Relaxed structures from a DFT study of the gas-phase protolysis WHCp2(OH) + H2O → WCp2(OH)2 + H2

They can include metastable forms and fragments. Learned potentials proposed many of the starting structures.

A free molecule (10 C, 12 H, 2 O and 1 W atoms, singlet), relaxed in ωB97X-D3(BJ):
25
pbc="F F F"
W 0.256 0.007 -0.122
C 0.002 0.733 2.028
H -0.355 1.716 2.328
C -0.787 -0.45 1.82
H -1.862 -0.517 1.948
C 0.087 -1.56 1.544
H -0.197 -2.597 1.382
C 1.415 -1.063 1.675
H 2.317 -1.623 1.442
C 1.367 0.309 1.956
H 2.234 0.966 1.989
C -0.583 1.021 -2.098
H 0.029 1.77 -2.596
C -0.526 -0.356 -2.354
H 0.147 -0.834 -3.061
C -1.333 -1.042 -1.403
H -1.531 -2.111 -1.381
C -1.946 -0.026 -0.588
H -2.734 -0.196 0.138
C -1.445 1.262 -0.981
H -1.767 2.233 -0.611
O 1.738 -1.003 -1.013
H 2.409 -0.337 -1.218
O 1.668 1.411 -0.554
H 1.397 2.288 -0.269

The reactants' complex (10 C, 14 H, 2 O and 1 W atoms, singlet), relaxed in ωB97X-D3(BJ):
27
pbc="F F F"
W 0.103 0.36 0.158
C -0.071 -0.529 2.191
H -1.003 -0.881 2.622
C 0.883 -1.35 1.481
H 0.789 -2.407 1.24
C 2.02 -0.536 1.253
H 2.883 -0.828 0.658
C 1.779 0.764 1.74
H 2.465 1.606 1.673
C 0.47 0.793 2.334
H 0.034 1.627 2.881
C -1.876 1.426 0.154
H -2.148 2.218 0.848
C -2.093 0.017 0.317
H -2.572 -0.455 1.17
C -1.674 -0.663 -0.887
H -1.716 -1.727 -1.109
C -1.264 0.344 -1.794
H -0.822 0.143 -2.767
C -1.357 1.608 -1.174
H -1.083 2.56 -1.623
H 0.776 1.893 -0.125
O 1.404 -0.15 -1.358
H 1.834 0.622 -1.733
O 0.356 -2.229 -2.721
H 0.836 -1.499 -2.257
H 1.044 -2.725 -3.174
